First-principles data

Crystal; System; Theory; Hole effective mass (harmonic mean over directions) [m_0]
wurtzite boron monophosphide; +0.8% biaxial strain in the (11-20) plane; LDA; 0.365